First-principles data

MACE-MPA-0 (machine-learned potential) predicts that HfZn2GeO6 (space group #146) has a bulk modulus of 165 GPa. GGA-PBE gives zinc-blende GaSb a bulk modulus of 45 GPa. In the lab, it shows a bulk modulus of 56.35 GPa (cubic, 298 K). r²SCAN+rVV10 predicts that hafnium tin selenide (HfSnSe4) (space group #164) has a bulk modulus of 33 GPa. SevenNet-l3i5 (machine-learned potential) gives BaMg4Si3 (space group P4/mmm) a bulk modulus of 51 GPa.